First-principles data

SnSi2 (space group P6/mmm) by PBEsol → density of electronic states g(E) within roughly 0.2 eV on either side of the Fermi level 0.549 states/eV per atom, mean Fermi velocity ⟨v_F⟩ 10.99 10⁵ m/s, ΔE relative to Cm 214.6 meV atom⁻¹
C (space group Fd-3m) by HSE06@PBE → calculated minimum direct energy gap 6.943 eV; vs lab value: smallest direct gap 7.3 eV (diamond, Γ25'v to Γ15c)
WSSe, atomically thin sheet by PBE (remark: doubtful) → E_vac − E_F 4.87 eV
Hf2SrBaO6 (space group I-42m), (110)-plane biaxial strain: -2% by PET-OMAD-S (machine-learned potential) → V/N 13.5 A^3/atom